DFT results

compound	symmetry	case	functional	remark	result
trigonal Ta2N	P-31m	S at infinite dilution	DFT-r2SCAN	it replaces N	solution energy E_sol at solute saturation 2.44 eV; ΔV 11.0 Å³ per solute atom
monoclinic Cu3PSe3S	Cm	Cr atom occupying a Cu lattice site (Cr_Cu), site 4b at 0.02 0.26 0.53	r2SCAN with HSE06 band edges	-	(0/+) CTL above the VBM 0.66 eV; (0/+) CTL below the CBM 0.47 eV
C54 TiSi2	-	dilute B atom occupying a Si lattice site (B_Si)	DFT-r2SCAN	with a chemical potential of 0.0 eV for the replaced atom	ΔH_sol (elemental solute reference) 1.78 eV
triclinic ZrCuF6	P-1	(010) surface plane, outermost layer F, subsurface 2 F, from the bulk band edges	DFT-HSE06	-	electron affinity χ 5.31 eV
monoclinic SnCrO4	P21/c	(001) surface plane, outermost layer O, subsurface O and CrSn, from the bulk band edges	DFT-r2SCAN	-	ionization potential 6.02 eV
NaCl-type PrO	-	(110) surface plane, outermost layer PrO, subsurface PrO	DFT-r2SCAN	-	tensile surface stress τ averaged over in-plane directions 1.4 N/m
orthorhombic NdTe2Se	Cmcm	-	r2SCAN+rVV10	-	ΔE_f -1.34 eV atom⁻¹
rhombohedral Al2MgSe4	R-3m	Se vacancy (V_Se), site 6c at 0 0 0.3	r2SCAN+rVV10 with HSE06 band edges	further charges may be stable	(+/2+) CTL above the VBM 0.67 eV; (+/2+) CTL below the CBM 1.41 eV; (0/+) CTL above the VBM 0.85 eV; (0/+) CTL below the CBM 1.23 eV
tetragonal Sn2Cu2Gd	P4/nmm	(001) surface plane, outermost layer Gd, subsurface Sn and, on the other side, outermost layer Cu, subsurface 2 Sn	DFT-r2SCAN	-	mean surface energy γ 0.99 J m-2; average isotropic surface stress (positive = tensile) -0.2 N/m
Ag2HgGeTeSe3	Cm	(110) surface, ending in half a plane of Te over Ag and, on the other side, ending in half a plane of Te over Hg	r2SCAN+rVV10	-	mean surface energy γ 0.47 J m-2; average isotropic surface stress (positive = tensile) 0.2 N/m
Pt3In2	P63/mmc	neutral Pt vacancy, Pt-rich	DFT-r2SCAN	-	formation energy 1.51 eV
orthorhombic CoSi2	Cmce	(201) surface plane, outermost layer Si, subsurface Co2Si2	DFT-r2SCAN	-	tensile surface stress τ averaged over in-plane directions 1.5 N/m
Sc6WO12	R-3	(11-20) surface, ending in Sc over O, O, Sc and O	DFT-r2SCAN	-	tensile surface stress τ averaged over in-plane directions 0.3 N/m
half-Heusler NiScSb	-	Ge atom occupying a Sb lattice site (Ge_Sb), in the growth that favours it most	r2SCAN with HSE06 band edges	-	formation energy ΔE_f with the Fermi level at the center of the bandgap 0.08 eV
cubic Ti7HfN8	Fm-3m	Ni at infinite dilution	DFT-r2SCAN	it replaces Hf; with a chemical potential of -2.08 eV for the replaced atom	ΔH_sol (elemental solute reference) 1.82 eV
tetragonal Ni6MnGe	P4/mmm	(100) surface plane, outermost layer 2 Ni, subsurface MnNi	DFT-r2SCAN	-	work function φ 4.31 eV
Li4PbO4	Cmcm	(112) surface, ending in Li over 2 O	DFT-r2SCAN	-	outward displacement of the outermost Li atoms relative to the slab centre 0.35 Å
LaGeBO5 stillwellite	P31	(10-10) surface plane, outermost layer O, subsurface O, LaGe and O, from the bulk band edges	DFT-HSE06	-	electron affinity χ 2.35 eV
CuAu-ordered Ga2SbAs	P-4m2	(100) surface, ending in GaAs over GaSb, from the bulk band edges	r2SCAN+rVV10	-	ionization potential 4.74 eV
MgSnSb2	I-42d	Sb on Sn's site, in the growth that favours it most	r2SCAN+rVV10 with HSE06 band edges	-	formation energy ΔE_f with the Fermi level at the center of the bandgap 0.81 eV
Ni3Ti-type Pd3Hf	-	-	DFT-r2SCAN	-	computed energy band gap 0.00 eV
monoclinic Ti4ZrN	C2/c	(001) surface plane, outermost layer half a plane of Zr, subsurface Ti	DFT-r2SCAN	-	γ_surf 2.35 J m-2
trigonal Mg2SrS3	P-3m1	H in an interstitial position (H_i)	DFT-HSE06	-	(-/+) CTL above the VBM 2.10 eV; (-/+) CTL below the CBM 1.44 eV
tetragonal V2ZrCaO8	I-4m2	Nb atom occupying a Zr lattice site (Nb_Zr)	DFT-HSE06	-	(0/+) CTL above the VBM 3.11 eV; (0/+) CTL below the CBM 0.87 eV
α-quartz SiO2	P3221	B on Si's site next to B on Si's site	DFT-HSE06	-	(2-/-) CTL above the VBM 3.93 eV; (2-/-) CTL below the CBM 3.85 eV
beta-Mn-type Al2Mo3C	-	dilute O atom occupying a C lattice site (O_C)	DFT-r2SCAN	with a chemical potential of -0.12 eV for the replaced atom	ΔH_sol (elemental solute reference) -1.67 eV
rhombohedral Bi2Pb4Po2S5	R-3m	-	DFT-HSE06	-	computed monolayer energy gap 1.05 eV
BiInSe3	R3m	Pb on Bi's site	r2SCAN+rVV10 with HSE06 band edges	-	(-/0) CTL above the VBM 0.01 eV; (-/0) CTL below the CBM 1.21 eV
tetragonal InPS4	I-4	Mg atom occupying an In lattice site (Mg_In), in the growth that favours it most	r2SCAN with HSE06 band edges	-	formation energy ΔE_f with the Fermi level at the center of the bandgap 0.32 eV
orthorhombic AlInN2	Pna21	Sn atom occupying an In lattice site (Sn_In)	r2SCAN with HSE06 band edges	-	(0/+) CTL above the VBM 2.75 eV; (0/+) CTL below the CBM 0.03 eV
Ti2In0.5Al0.5N	P63/mmc	random substitutional alloy	DFT-r2SCAN	-	ΔH_mix 6.9 meV/atom; interaction parameter Ω 0.111 eV per shared site; D_calc 5.48 g/cm3; excess volume relative to Vegard's law 0.1 %
AgBSe2	P-1	(-111) surface, ending in Ag over Se	r2SCAN+rVV10	-	γ_surf 0.25 J m-2